DFT results

hydroxylated monoclinic HfO2(-111) surface bearing 2.3 terminal OH and 2.3 bridging OH per nm², reaction O-H* + SiH2Me2 → O-SiHMe2* + H2 (first ligand exchange), 1.31 nm² supercell; r²SCAN+rVV10 (remark: not checked against measurements; other bonds change too); reaction energy from separated reactants to separated products -0.64 eV; energy of reaction with all products still adsorbed, relative to the isolated reactants -0.80 eV; gaseous product desorption energy 0.15 eV
gas-phase addition Mo((CH3)3CN)2Cl2 + H2 → MoH((CH3)3CNH)((CH3)3CN)Cl2; ωB97X-D3(BJ); Hirshfeld partial charge on the Mo atom of the first reactant 0.70 e; H-H bond length (reacting bond, second reactant) 0.76 Å; H-H Mayer bond order (reacting bond, second reactant) 1.00